First-principles data

When a P_Si-P_Si pair in low quartz (silica) (spin state with total moment 1 μB for defect charge -1 and 0 μB for defect charge -2, metastable form of the defect at charge -1) is calculated with DD-r2SCAN (remark: one charge is never the lowest (negative U); one vibration describes it poorly; such values missed their lab check), the Huang–Rhys factor in charge state -1, starting from the geometry of charge state -2 is 81, the effective vibrational energy ħΩ of the charge -1 state along the -1/-2 configuration coordinate is 20 meV, the Huang–Rhys factor in charge state -2, starting from the geometry of charge state -1 is 71, the effective vibrational energy ħΩ of the charge -2 state along the -1/-2 configuration coordinate is 26 meV and the emission bandwidth at 0 K for hole capture by a center of charge -2 is 0.57 eV. When a H_i-Fe_Ga pair in wurtzite gallium nitride (P63mc, #186) (spin state with total moment 5 μB for defect charge +1 and 4 μB for defect charge 0, metastable form of the defect at charge +1) is calculated with HISS (remark: one vibration describes it poorly; such values missed their lab check), the Huang–Rhys factor in charge state +1, starting from the geometry of charge state 0 is 12, the effective vibrational energy ħΩ of the charge +1 state along the +1/0 configuration coordinate is 55 meV, the Huang–Rhys factor in charge state 0, starting from the geometry of charge state +1 is 22, the effective vibrational energy ħΩ of the charge 0 state along the +1/0 configuration coordinate is 58 meV and the emission bandwidth at 0 K for hole capture by a center of charge 0 is 0.28 eV. We ran DD-r2SCAN on P_O in wurtzite zinc oxide (spin state with total moment 0 μB for defect charge +3 and 1 μB for defect charge +2, metastable form of the defect at charge +3) (remark: the same atoms are lower as another defect; a lower electronic state was found; it has rearranged away from the named sites; one charge is never the lowest (negative U); one vibration describes it poorly; from an extrapolated curve; such values missed their lab check) and found that its Huang–Rhys factor in charge state +2, starting from the geometry of charge state +3 is 60. We ran HISS on a H_i-Zn_Al pair in wurtzite aluminum nitride (spin state with total moment 0 μB for defect charge 0 and 1 μB for defect charge -1, metastable form of the defect at charge 0) (remark: one charge is never the lowest (negative U); one vibration describes it poorly; such values missed their lab check) and found that its Huang–Rhys factor in charge state 0, starting from the geometry of charge state -1 is 77, its effective vibrational energy ħΩ of the charge 0 state along the 0/-1 configuration coordinate is 60 meV, its effective vibrational energy ħΩ of the charge -1 state along the 0/-1 configuration coordinate is 49 meV and its emission bandwidth at 0 K for hole capture by a center of charge -1 is 0.49 eV. When As_O in c-indium oxide (spin state with total moment 0 μB for defect charge +3 and 1 μB for defect charge +2, metastable form of the defect at charge +3) is calculated with HSE06 hybrid DFT (remark: it has rearranged away from the named sites; a lower electronic state was found; one charge is never the lowest (negative U); one vibration describes it poorly; such values missed their lab check), the Huang–Rhys factor in charge state +3, starting from the geometry of charge state +2 is 44, the effective vibrational energy ħΩ of the charge +3 state along the +3/+2 configuration coordinate is 50 meV and the effective vibrational energy ħΩ of the charge +2 state along the +3/+2 configuration coordinate is 34 meV. When N_i in α-alumina (R-3c, #167) (net magnetization 1 μB (q = +2), 2 μB (q = +1)) is calculated with DD-r2SCAN (remark: the same atoms are lower as another defect; a lower electronic state was found; one vibration describes it poorly; such values missed their lab check), the Huang–Rhys factor in charge state +2, starting from the geometry of charge state +1 is 27, the effective vibrational energy ħΩ of the charge +2 state along the +2/+1 configuration coordinate is 106 meV, the Huang–Rhys factor in charge state +1, starting from the geometry of charge state +2 is 110 and the effective vibrational energy ħΩ of the charge +1 state along the +2/+1 configuration coordinate is 53 meV. When v_Ge in alpha-quartz germanium dioxide (spin state with total moment 0 μB for defect charge 0 and 1 μB for defect charge -1, metastable form of the defect at charge 0) is calculated with DD-r2SCAN (remark: a lower electronic state was found; it has rearranged away from the named sites; one charge is never the lowest (negative U); one vibration describes it poorly; such values missed their lab check), the Huang–Rhys factor in charge state 0, starting from the geometry of charge state -1 is 110, the effective vibrational energy ħΩ of the charge 0 state along the 0/-1 configuration coordinate is 40 meV and the effective vibrational energy ħΩ of the charge -1 state along the 0/-1 configuration coordinate is 53 meV. We ran HSE06 hybrid DFT on interstitial N in monoclinic ZrO2 (P21/c) (net spin 0 μB at charge -1 and 1 μB at charge -2) (remark: a lower electronic state was found; one charge is never the lowest (negative U); one vibration describes it poorly; such values missed their lab check) and found that its Huang–Rhys factor in charge state -1, starting from the geometry of charge state -2 is 74, its effective vibrational energy ħΩ of the charge -1 state along the -1/-2 configuration coordinate is 43 meV and its effective vibrational energy ħΩ of the charge -2 state along the -1/-2 configuration coordinate is 32 meV.